Simulation summary

formula; case; method; remark; stable charge state q at EF = EV (4H-SiC) [e]; stable charge state at the CBM of 4H-SiC [e]
O vacancy with added 2 H near the interface of nitrided SiO2 on the polar faces of 4H-SiC; 0.9 Å into the amorphous SiO2 from interface 1, the Si face, (0001), of 4H-SiC against nitrided SiO2; TASK; "one site in one model; shallow levels aren't counted"; 2; 0.00